DFT results

We ran DFT (r2SCAN) on orthorhombic Cd2OS (Cmc21, No. 36) and found that its density-of-states mass of conduction electrons is 0.12 m_0, its conduction-band effective DOS at 300 K is 1.1e+18 per cm³, its energy separation to the next conduction band is 2.01 eV, its effective mass of a hole (m*_h) is 0.77 m_0, its hole density-of-states effective mass is 2.8 m_0 and its VB effective density of states at 300 K is 1.1e+20 per cm³.
When FeSnF6·6H2O (R-3) is calculated with r²SCAN+U+rVV10, the electric field gradient V_zz at Fe is -20.7 ×10²¹ V/m², the electric field gradient asymmetry η at the iron nucleus is 0.00, the electric field gradient V_zz at Sn is -0.41 ×10²¹ V/m², the electric field gradient asymmetry η at the tin nucleus is 0.00, the electric field gradient V_zz at O is -14.7 ×10²¹ V/m² and the electric field gradient asymmetry η at the oxygen nucleus is 0.67.